Within PBEsol, BaTiO3 (C2221) (+2.4% biaxial strain in the (001) plane) (remark: doubtful) is found to have an energy relative to the unstrained structure of 11.87 meV atom⁻¹. Within PET-MAD-S 1.6 (machine-learned potential), cubic rubidium hexaiodostannate(IV) (-1.2% biaxial strain in the (001) plane) is found to have an energy relative to the unstrained structure of 0.552 meV atom⁻¹ and a direction-averaged in-plane stress σ$_{ip}$ (positive for tension) of -0.173 GPa. Within PBE, Ni$_{2}$Pt$_{2}$GeSi$_{3}$ (Pm, #6) (+0.8% biaxial strain in the (100) plane) (remark: doubtful) is found to have an energy relative to the unstrained structure of 1.405 meV atom⁻¹. lithium zinc antimonide (P4/nmm, #129) (+1% biaxial strain in the (100) plane) was studied in MACE-MPA-0 (machine-learned potential), where its energy relative to the unstrained structure equals 0.618 meV atom⁻¹ and its direction-averaged in-plane stress σ$_{ip}$ (positive for tension) equals 0.468 GPa. fcc cobalt metal (+1.5% uniaxial strain along [111], other dimensions held) was studied in MEAM (force field), where its energy relative to the unstrained structure equals 2.564 meV atom⁻¹ and its longitudinal stress in uniaxial tension (+) or compression (−) equals 4.871 GPa. In$_{2}$PAs (P$\bar{4}$m2, #115) (-0.8% biaxial strain in the (110) plane) was studied in PET-MAD-S 1.6+D3(BJ) (machine-learned potential), where its energy relative to the unstrained structure equals 0.814 meV atom⁻¹ and its direction-averaged in-plane stress σ$_{ip}$ (positive for tension) equals -0.602 GPa. PdSrO$_{2}$ (P4/mmm, #123) (-1% biaxial strain in the (100) plane) was studied in PET-MAD-S 1.6 (machine-learned potential), where its energy relative to the unstrained structure equals 2.123 meV atom⁻¹ and its direction-averaged in-plane stress σ$_{ip}$ (positive for tension) equals -2.527 GPa. An ultrathin sheet of WNbS$_{2}$Se$_{2}$ (+3% biaxial strain in its plane) was studied in CHGNet 0.3.0 (machine-learned potential), where its energy relative to the unstrained structure equals 16.84 meV atom⁻¹ and its average in-plane stress (tensile positive) equals 2.836 N/m. SnGe$_{2}$Te$_{3}$ (P$\bar{3}$m1, #164) (+4.5% uniaxial strain along [11-20]) was studied in PBEsol, where its energy relative to the unstrained structure equals 12.25 meV atom⁻¹ and its longitudinal stress in uniaxial tension (+) or compression (−) equals 3.168 GPa. Cd$_{2}$STe (P3m1, #156) (+3% biaxial strain in the (0001) plane) was studied in Stillinger-Weber (force field), where its energy relative to the unstrained structure equals 15.35 meV atom⁻¹ and its direction-averaged in-plane stress σ$_{ip}$ (positive for tension) equals 2.779 GPa. α-gallium mononitride (+5.4% shear strain between [0001] and [11-20]) was studied in RPBE, where its energy relative to the unstrained structure equals 9.040 meV atom⁻¹ and its τ equals 4.380 GPa. Within r²SCAN, Co2InSb (P21) (-0.75% uniaxial strain along [001]) is found to have an energy relative to the unstrained structure of 0.356 meV atom⁻¹ and a longitudinal stress in uniaxial tension (+) or compression (−) of -0.869 GPa. SnRh$_{2}$V (I4/mmm, #139) (-0.5% biaxial strain in the (001) plane) was studied in PET-OMat-S (machine-learned potential), where its energy relative to the unstrained structure equals 0.576 meV atom⁻¹ and its direction-averaged in-plane stress σ$_{ip}$ (positive for tension) equals -1.190 GPa. Within PET-MAD-S 1.6 (machine-learned potential), TaVN2 (P-6m2) (+1.2% biaxial strain in the (10-10) plane) is found to have an energy relative to the unstrained structure of 6.128 meV atom⁻¹ and a direction-averaged in-plane stress σ$_{ip}$ (positive for tension) of 8.409 GPa. Mg$_{4}$TeO$_{7}$ (F$\bar{4}$3m, #216) (-3.6% biaxial strain in the (001) plane) was studied in PBEsol, where its energy relative to the unstrained structure equals 11.58 meV atom⁻¹ and its direction-averaged in-plane stress σ$_{ip}$ (positive for tension) equals -4.163 GPa. Within GFN1-xTB (tight binding), W7Mo (P-4m2) (-1.5% uniaxial strain along [110]) is found to have an energy relative to the unstrained structure of 1.764 meV atom⁻¹ and a longitudinal stress in uniaxial tension (+) or compression (−) of -2.012 GPa.